## Y8BiTe4Se3 (space group R-3m), neutral Te-on-Se antisite defect (TeSe), calculated in a cell of 32 atoms
r2SCAN results
electronic density of states near the Fermi level (within about 0.4 eV): 0.444 states/eV per atom

## GeSbTe3, As-for-Ge substitution (AsGe) in a sheet, 14.3% As-doped
r2SCAN results
electronic density of states near the Fermi level (within about 0.4 eV): 0.492 states/eV per atom